{"compound": "pristine W(110)", "system": "inhibitor layer of butanoic acid (bound by nPrCOOH → C4H7O* + O* + ½ H2), slab cell with a surface area of 1.48 nm²", "method": "r²SCAN+rVV10", "remark": "this method missed its lab check on layers' densities and losses; the first product reacted further", "saturation coverage (until sites run out or further molecules gain over 1.9 eV less than the first) [molecules per nm²]": 4.0}
{"compound": "amorphous SiO2 with 4.1 OH per nm²", "system": "inhibitor layer of FC6H4NH2 (bound by FC6H4NH2 + OH* → C6H5NF* + H2O), 1.45 nm² cell", "method": "optB88-vdW//r²SCAN+rVV10", "remark": "r2SCAN+rVV10 missed its lab check on layers' densities and losses; one patch of a glass that a learned potential made; the full layer is unfavourable at 200 °C and 100 Pa; the slab has a lower form; this layer may not form", "saturation coverage (until sites run out or further molecules gain over 0.6 eV less than the first) [molecules per nm²]": 3.4}
{"compound": "amorphous Al2O3 with 7.2 OH per nm²", "system": "inhibitor layer of 2,2,6,6-tetramethyl-3,5-heptanedione (enol) (bound by Hthd + OH* → C11H19O2* + H2O), 1.11 nm² cell", "method": "HSE06-D3(BJ)//r²SCAN+rVV10", "remark": "r2SCAN+rVV10 missed its lab check on layers' densities and losses; one patch of a glass that a learned potential made; the slab has a lower form", "saturation coverage (until sites run out or further molecules gain over 1.0 eV less than the first) [molecules per nm²]": 1.8}
{"compound": "pristine Cu(111)", "system": "inhibitor layer of thiophene (bound by thiophene → C4H3S* + ½ H2), slab cell with a surface area of 1.48 nm²", "method": "r²SCAN+rVV10", "remark": "this method missed its lab check on layers' densities and losses; the full layer is unfavourable at 200 °C and 100 Pa", "saturation coverage (until sites run out or further molecules gain over 0.5 eV less than the first) [molecules per nm²]": 4.7}
{"compound": "pristine Ru(0001)", "system": "inhibitor layer of butylsilane (bound by SiH3(nBu) → SiC4H10* + H2), slab cell with a surface area of 1.57 nm²", "method": "RPBE//r²SCAN+rVV10", "remark": "r2SCAN+rVV10 missed its lab check on layers' densities and losses; some protons have moved", "saturation coverage (until sites run out or further molecules gain over 2.0 eV less than the first) [molecules per nm²]": 5.1}
{"compound": "amorphous Si₃N₄, surface groups: 4.3 NH₂/nm² + 4.3 NH/nm²", "system": "inhibitor layer of butanethiol (bound by BuSH + NH2* → C4H9S* + NH3), slab cell with a surface area of 1.16 nm²", "method": "r²SCAN+rVV10", "remark": "this method missed its lab check on layers' densities and losses; one patch of a glass that a learned potential made; the slab has a lower form; this layer may not form", "saturation coverage (until sites run out or further molecules gain over 0.5 eV less than the first) [molecules per nm²]": 2.6}
{"compound": "aminated (001) surface of monoclinic HfO₂ with bridging NH₂ and OH densities of 3.8 and 3.8 nm⁻², respectively", "system": "inhibitor layer of aniline (bound by aniline + NH2* → C6H6N* + NH3), slab cell with a surface area of 1.06 nm²", "method": "optB88-vdW//r²SCAN+rVV10", "remark": "r2SCAN+rVV10 missed its lab check on layers' densities and losses; the slab has a lower form", "saturation coverage (until sites run out or further molecules gain over 0.5 eV less than the first) [molecules per nm²]": 3.8}